Calculated properties

crystal, case, functional, remark, A_iso(¹¹⁵In) [MHz], smallest-magnitude principal value of the ¹¹⁵In hyperfine tensor [MHz], ¹¹⁵In hyperfine interaction along the principal axis of second-strongest coupling [MHz], ¹¹⁵In A-tensor principal value (largest by absolute value) [MHz]
a-InGaZnO (In:Ga:Zn = 4:2:3), "In atom (neighbours O at 2.10, 2.12, 2.19, 2.22 and 2.26 Å; H at 2.01 Å; nearest metal Zn at 3.03 Å; 2.01 Å from the defect) at interstitial H (charge 0; as H on metal; nearest metals In at 2.0 Å, In at 2.2 Å, Ga at 2.3 Å, In at 2.5 Å and In at 3.3 Å)", LAK on r2SCAN geometries, a learned potential made the glass; the isotropic part lacks core polarization; this form is never the stable one in HSE06, -43.0, 11.8, -69.7, -71.1